Simulation summary

optB88-vdW run on Al6SrZn2 in No. 123, lanthanum-for-strontium substitution, 1 out of 4 (remark: doubtful: it includes the strain energy of another functional's geometry) finished: substitution energy E_sub = -0.32 eV
r2SCAN meta-GGA run on ordered In0.25Ga0.25Al0.5P in No. 160 finished: a = 3.937 angstrom, cell length c = 38.71 angstrom
rVV10 run on S6Se4Sn4Ta in No. 156 finished: mean density of states in a window of roughly ±0.4 eV centred on EF = 0.225 states/eV per atom
HSE12 run on Au8Sn(001) surface in No. 139, 8.2 Å thick layer finished: work function = 4.87 eV
DFT (PBEsol) run on CoPt4 in No. 139, neutral missing cobalt atom, simulation box of 25 atoms finished: mean density of states in a window of roughly ±0.4 eV centred on EF = 1.290 states/eV per atom, spin polarisation in the vicinity of the Fermi level = -11.56 %, total spin moment per cell = 12.08 μB, maximum atom-resolved spin moment = 1.974 μB
HSE06 hybrid DFT run on Ga3N2P(11-20) surface in No. 156, 6.8 Å thick layer finished: ionization potential (IP) = 5.64 eV
MS-B86bl run on Mo2TaW5 in No. 55, neutral missing tungsten atom (site 1 of 3), 32-atom host supercell, chemical potentials taken from the elemental phases (remark: doubtful: it includes the strain energy of another functional's geometry) finished: formation enthalpy = 4.23 eV
HSE06 hybrid DFT run on CuKMgS2 in No. 13, neutral copper on the magnesium site, simulation box of 40 atoms finished: calculated largest energy gap near the Fermi level = 2.114 eV, calculated energy separation between the highest filled and lowest empty states = 1.420 eV, total spin moment per cell = 1 μB, maximum atom-resolved spin moment = 0.430 μB
HSE12s run on Sr2Ga3 in C2/c, Ge substituting for Ga (site 3 of 3), 1 in 18 finished: mean density of states in a window of roughly ±0.4 eV centred on EF = 0.450 states/eV per atom
r2SCAN+D3(BJ) run on MgO5V2 in No. 63 finished: volume = 12.5 Å³/atom
DFT (PBEsol) run on BaAl2S2Se2 in Cccm (remark: doubtful) finished: CBM effective mass = 0.62 m0
r2SCAN+SOC run on AlNb2W12 in No. 87 finished: volume = 16.1 Å³/atom